Computed values

Y$_2$HfN$_2$S$_2$ (space group I4/mmm) / MACE-MPA-0 (machine-learned potential) / lowest optical phonon at the zone centre (negative if imaginary) -136.2 cm⁻¹
Cd$_3$ZnS$_2$Te$_2$ (space group R3m) / DFT (PBEsol) / lowest optical phonon at the zone centre (negative if imaginary) 23.68 cm⁻¹
W$_5$Ag$_3$ (space group Cmm2) / EAM (force field) / lowest optical phonon at the zone centre (negative if imaginary) 11.31 cm⁻¹
Cu$_2$GaTiS$_4$ (space group I$\bar{4}$) / MACE-MPA-0 (machine-learned potential) / lowest optical phonon at the zone centre (negative if imaginary) 69.89 cm⁻¹